First-principles data

| crystal | functional | remark | result |
|---|---|---|---|
| fcc Al(100) on a tetragonal Sr₂ZnN₂(001) substrate, fit 2 | r2SCAN+rVV10 | this method failed a lab check: work of separation | work of separation 1.48 J/m² |
| Cmcm SrSn(010) on Fm-3m TiN(100) | r2SCAN+rVV10 | - | work of separation 0.749 J/m²; shortest distance across 2.75 Å; contact potential -0.763 eV |
| cubic RbAu(110) on a cubic CsCl(110) substrate | r2SCAN+rVV10 | - | work of separation 0.566 J/m²; shortest distance across 3.40 Å; interface dipole 0.618 eV |
| ilmenite-type MgTiO₃(0001)–W(110) interface | r2SCAN+rVV10 | this method failed a lab check: a work of adhesion's change between two substrates | work of separation 1.53 J/m²; work of adhesion (at most twice the metal's surface energy) 1.53 J/m²; contact angle 128 degrees |
| bcc Nb(110) on a hexagonal NbSi₂(101̄0) substrate | r2SCAN+rVV10 | - | work of separation 4.66 J/m²; shortest distance across 2.51 Å; contact potential 0.182 eV |
| orthorhombic BiInO₃(110) on a zinc-blende ZnTe(100) substrate, fit 2 | r2SCAN+rVV10 | - | work of separation 0.889 J/m²; shortest distance across 1.84 Å; interface dipole -1.99 eV |
| Ima2 Ba2In2O5(100) on I-4 Cu2ZnGeTe4(001) | r2SCAN+rVV10 | - | work of separation 1.94 J/m²; shortest distance across 1.71 Å; interface dipole -1.18 eV |
| orthorhombic InGaN₂(010) [wurtzite (10-10)] on a tetragonal Ba₄Sb₂O(001) substrate | r2SCAN+rVV10 | - | work of separation 1.63 J/m²; shortest distance across 2.54 Å; interface dipole 1.28 eV |
| Fm-3m BaS(100) on Cmce Ba5Sb4(001) | r2SCAN+rVV10 | - | work of separation 0.498 J/m²; shortest distance across 3.11 Å; interface dipole 0.254 eV |
| cubic NaCl(100) on a cubic Ge(100) substrate, fit 3 | r2SCAN+rVV10 | - | work of separation 0.280 J/m²; shortest distance across 2.56 Å; interface dipole -0.923 eV |
| GeO₂(0001) (quartz type)–CuAu(101) interface | r2SCAN+rVV10 | this method failed a lab check: a work of adhesion's change between two substrates | work of separation 0.430 J/m²; work of adhesion (at most twice the metal's surface energy) 0.427 J/m²; contact angle 134 degrees |
| cubic NaBr(100) on a monoclinic Ga₂O₃(100) substrate | r2SCAN+rVV10 | - | work of separation 0.291 J/m²; shortest distance across 2.96 Å; interface dipole -0.367 eV |